{"formula": "Pd5Hf", "sg": "No. 65", "xc": "HSE", "remark": "without LO-TO splitting", "highest-frequency Γ mode without LO–TO splitting [cm-1]": 201}
{"formula": "Ti3W5", "sg": "Cmmm", "xc": "GGA-PBEsol", "compression modulus [GPa]": 233}
{"formula": "L12 Pd3Cr", "sg": "No. 221", "xc": "OFR2", "net spin moment [μ_B/atom]": 0.00}
{"formula": "SnPd5", "sg": "No. 12", "case": "+3% isotropic strain within the (010) plane", "xc": "HSE", "calculated electronic band gap [eV]": 0.00}
{"formula": "ordered In0.125Ga0.375Al0.5Sb", "sg": "No. 160", "xc": "r²SCAN", "mh* (harmonic average over directions) [m_0]": 0.179, "G_VRH [GPa]": 31.54, "VRH-averaged elastic modulus E [GPa]": 78.95, "elastic constant C11 [GPa]": 100.0, "elastic constant C12 [GPa]": 31.86}
{"formula": "Ga3In4P2As5", "sg": "No. 160", "xc": "GGA-PBEsol", "compression modulus [GPa]": 62}
{"formula": "InCdCrF6", "sg": "No. 149", "xc": "HSE", "Debye temperature (elastic) [K]": 198.8}
{"formula": "ordered Cd0.5Hg0.5S0.5Te0.5", "sg": "No. 160", "case": "-1.2% isotropic strain within the (10-10) plane", "xc": "HISS", "average volume per atom [Å³ per atom]": 29.4}
{"formula": "Ga3Zn3V", "sg": "No. 166", "xc": "PET-MAD-S 1.6 (machine-learned potential)", "remark": "without LO-TO splitting", "highest-frequency Γ mode without LO–TO splitting [cm-1]": 278}
{"formula": "Al3AgZr4", "sg": "No. 47", "xc": "DFT-LDA", "electronic DOS in a window of about ±0.2 eV centered on the Fermi energy [states/eV per atom]": 0.738}
{"formula": "Ca6Si2SO", "sg": "No. 12", "xc": "r²SCAN", "remark": "doubtful: the cell and its end members may not have kept one structure", "enthalpy of mixing ΔH_mix from the Imma end members Ca3SiO and Ca3SiS [meV/atom]": 38.80}
{"formula": "HfLuSbO6", "sg": "No. 149", "case": "at the lattice parameters of LaHfSbO6", "xc": "HSE", "calculated min. direct gap [eV]": 4.660}
{"formula": "AlInBAs3", "sg": "No. 8", "xc": "GGA-PBEsol", "compression modulus [GPa]": 78}
{"formula": "AgInSn", "sg": "Pmc21", "xc": "r²SCAN", "length of lattice vector a [Å]": 3.025, "lattice constant b [Å]": 6.758, "unit cell dimension c [Å]": 6.827, "density ρ [g cm⁻³]": 8.124, "nearest-neighbor distance averaged over all atoms [Å]": 2.947}
{"formula": "GaTa2C", "sg": "No. 160", "xc": "PET-OMat-S (machine-learned potential)", "formation energy [eV per atom]": -0.54}
{"formula": "AgBGeO4", "sg": "No. 82", "xc": "GGA-PBEsol", "G_VRH [GPa]": 38.65, "VRH-averaged elastic modulus E [GPa]": 105.0, "elastic constant C11 [GPa]": 190.8, "elastic constant C12 [GPa]": 83.95, "elastic constant C13 [GPa]": 103.7}